Simulation summary

Ag3CaSr(010) surface (Cmcm, no. 63), 13.9 Å thick film | HSE06 | density of states within about 0.2 eV of the Fermi level 0.473 states/eV per atom
TiAu2Cu (P4/mmm), (110) surface, 6.3 Å film | BEEF-vdW | density of states within about 0.2 eV of the Fermi level 0.656 states/eV per atom | spin polarisation near the Fermi level 34.85 % | largest spin moment on one atom 0.792 μB
Zn4Cu4Hf(100) surface (I4/mmm, no. 139), 8.4 Å thick film | HSE06 (remark: doubtful) | density of states within about 0.2 eV of the Fermi level 0.215 states/eV per atom
ScIrCoSn (F-43m), (110) surface, 6.7 Å film | PBEsol | density of states within about 0.2 eV of the Fermi level 0.654 states/eV per atom | spin polarisation near the Fermi level -4.37 % | largest spin moment on one atom 0.719 μB
PtBa4P, (001)-oriented film, approximately 10 Å thick, indexed in the unit cell of the ordered structure | PBEsol | density of states within about 0.2 eV of the Fermi level 0.947 states/eV per atom
Pt4ZnAl3 (I4/mmm), (100) surface, 6.0 Å film | r2SCAN | density of states within about 0.2 eV of the Fermi level 0.349 states/eV per atom
SnRh3(111) surface (Pm-3m, no. 221), 9.0 Å thick film | PBEsol | density of states within about 0.2 eV of the Fermi level 1.110 states/eV per atom
MnNi2Al3 (P4/mmm) | optPBE-vdW | density of states within about 0.2 eV of the Fermi level 0.440 states/eV per atom | spin polarisation near the Fermi level -18.04 % | largest spin moment on one atom 2.030 μB
Fe2Co3 (R-3m) | r2SCAN (remark: not the ground state) | density of states within about 0.2 eV of the Fermi level 0.785 states/eV per atom | spin polarisation near the Fermi level -67.15 % | largest spin moment on one atom 2.718 μB
SnWV (I4/mmm, no. 139) | r2SCAN | density of states within about 0.2 eV of the Fermi level 0.881 states/eV per atom | shear modulus (Hill average) 56.48 GPa | Young's modulus (Hill average) 151.0 GPa | elastic constant C11 224.8 GPa | elastic constant C12 119.4 GPa | elastic constant C13 124.7 GPa
Cu2CaSi(10-10) surface (P6_3/mmc, no. 194), 7.0 Å thick film | WC (remark: doubtful) | density of states within about 0.2 eV of the Fermi level 0.250 states/eV per atom
MnMoSc2(110) surface (P4mm, no. 99), 8.5 Å thick film | r2SCAN | density of states within about 0.2 eV of the Fermi level 0.850 states/eV per atom
MnCr5Ta6(001) surface (Immm, no. 71), 19.4 Å thick film | r2SCAN+rVV10 | density of states within about 0.2 eV of the Fermi level 0.944 states/eV per atom
TiAuCuIn (F-43m) | HSE06 | density of states within about 0.2 eV of the Fermi level 0.412 states/eV per atom | mean Fermi velocity 5.016 10⁵ m/s
PdPt4Zr(010) surface (Cmcm, no. 63), 5.9 Å thick film | r2SCAN | density of states within about 0.2 eV of the Fermi level 0.743 states/eV per atom
Rh3Ga (Pm-3m) | r2SCAN | density of states within about 0.2 eV of the Fermi level 1.033 states/eV per atom | mean Fermi velocity 3.132 10⁵ m/s
Sc3Mn2PdGe3 (Amm2), (010) surface, 5.6 Å film | r2SCAN (remark: not the ground state) | density of states within about 0.2 eV of the Fermi level 0.608 states/eV per atom | spin polarisation near the Fermi level 36.76 % | largest spin moment on one atom 4.106 μB
Pd2Co5Fe(11-20) surface (P3m1, no. 156), 5.1 Å thick film | r2SCAN | density of states within about 0.2 eV of the Fermi level 0.813 states/eV per atom | spin polarisation near the Fermi level -60.52 % | largest spin moment on one atom 3.277 μB
Zn4Sc3Si2(10-10) surface (P-62m, no. 189), 16.7 Å thick film | HSE06 | density of states within about 0.2 eV of the Fermi level 0.271 states/eV per atom
ZnMg2Si(010) surface (Amm2, no. 38), 9.7 Å thick film | BLYP (remark: doubtful) | density of states within about 0.2 eV of the Fermi level 0.331 states/eV per atom
MoNb2HfC4(010) surface (C2/m, no. 12), 7.9 Å thick film | PBEsol | density of states within about 0.2 eV of the Fermi level 0.527 states/eV per atom
ScPdP (P-62m), (10-10) surface, 17.0 Å film | r2SCAN | density of states within about 0.2 eV of the Fermi level 0.426 states/eV per atom
stannite CFTS(100) surface, 8.1 Å thick film | PBEsol+SOC (remark: not the ground state) | density of states within about 0.2 eV of the Fermi level 0.585 states/eV per atom | largest spin moment on one atom 2.993 μB | largest orbital moment on one atom, in size 0.084 μB
Al3Ni2Ta(110) surface (P4/mmm, no. 123), 6.1 Å thick film | PBEsol | density of states within about 0.2 eV of the Fermi level 0.663 states/eV per atom
RuMo2Ti2(110) surface (I4/mmm, no. 139), 8.7 Å thick film | WC | density of states within about 0.2 eV of the Fermi level 0.760 states/eV per atom
Ti2TaSiC4(11-20) surface (P3m1, no. 156), 4.9 Å thick film | PBEsol | density of states within about 0.2 eV of the Fermi level 0.215 states/eV per atom
Al3Rh(11-20) surface (P6_3/mmc, no. 194), 4.3 Å thick film | r2SCAN+D3(BJ) (remark: doubtful) | density of states within about 0.2 eV of the Fermi level 0.326 states/eV per atom
Mg2Pd3Zn4 (C2/m), (010) surface, 5.9 Å film | optB88-vdW | density of states within about 0.2 eV of the Fermi level 0.354 states/eV per atom
Sn5NiY3(10-10) surface (P-62m, no. 189), 19.9 Å thick film | HSE06 | density of states within about 0.2 eV of the Fermi level 0.392 states/eV per atom
AgPd2Ti2(100) surface (P4/mbm, no. 127), 11.1 Å thick film | PBEsol | density of states within about 0.2 eV of the Fermi level 1.234 states/eV per atom
Ni4IrSc5(110) surface (P4/mmm, no. 123), 8.8 Å thick film | HSE06 | density of states within about 0.2 eV of the Fermi level 0.405 states/eV per atom
Co4InS8 (F-43m), (001) surface, 4.8 Å film | PBEsol | density of states within about 0.2 eV of the Fermi level 0.460 states/eV per atom | spin polarisation near the Fermi level -38.68 % | largest spin moment on one atom 0.636 μB